First-principles data

According to r2SCAN+rVV10, Ba2ZrGeO6 (Amm2) (on the lattice of Pb2ZrGeO6) has a calculated smallest direct gap of 3.766 eV. According to HSE06+D3(BJ), theta-Al2O3 has a calculated smallest direct gap of 6.563 eV. In the lab, Al2O3 (hR10, R-3c) shows a band gap of 8.7 eV (ceramic, >99% purity). According to LDA+U, Pb2SnTiO6 (P4mm) (started as Cm) has a calculated smallest direct gap of 2.192 eV. According to HSEsol, a sheet of BiSbSTe2 has a calculated smallest direct gap of 1.424 eV.